First-principles data

plasma-free ALD of Ru on Ru(10-15) with Ru(CH2=CHCH=CH2)(C6H5C2H5) dosed first and NH3 second, doses: 10 Pa for 2 s then 100 Pa for 10 s, with 5 s purges, PhEt: ethylbenzene by a mean-field microkinetic model on r2SCAN+rVV10//rev-vdW-DF2 (worse than guessing on published processes) (remark: this model missed its lab check; every site acts as a step edge in the model; the precursor already loosens a ligand as it lands; the model has no sink for the precursor's carbon, so any that stays limits growth; no growth of Ru, with solid C favoured; that may be false, as this functional puts deposition too far uphill) → net Ru growth per cycle (100 °C) 0.00 atoms/nm², net Ru growth per cycle (200 °C) 0.00 atoms/nm², net Ru growth per cycle (300 °C) 0.00 atoms/nm², net Ru growth per cycle (400 °C) 0.00 atoms/nm²
thermal ALD of RuSi on Ru/Si-terminated CsCl-type RuSi(110) from Ru(acac)3, then SiH4, then H2, doses: 10 Pa for 2 s then 100 Pa for 10 s then 100 Pa for 10 s, with 5 s purges, acac: acetylacetonate by a mean-field microkinetic model on optB88-vdW//rev-vdW-DF2 (worse than guessing on published processes) (remark: this model missed its lab check; the model has no sink for the precursor's carbon, so any that stays limits growth; saturation is unsure, as dense layers rebuild the surface; no growth of RuSi, with solid SiO2 favoured; that may be false, as this functional puts deposition too far uphill) → net Ru growth per cycle (200 °C) 0.00 atoms/nm², net Si growth per cycle (200 °C) 0.00 atoms/nm², net Ru growth per cycle (300 °C) 0.0097 atoms/nm², net Si growth per cycle (300 °C) 0.015 atoms/nm², net Ru growth per cycle (400 °C) 0.10 atoms/nm², net Si growth per cycle (400 °C) 0.16 atoms/nm²